Computed values

According to r²SCAN, Nb4SiBi2 [I4/mcm] has an Im ε$_{inter}$ at ħω = 3 eV of 19 and an Im ε$_{inter}$ at ħω = 5 eV of 13.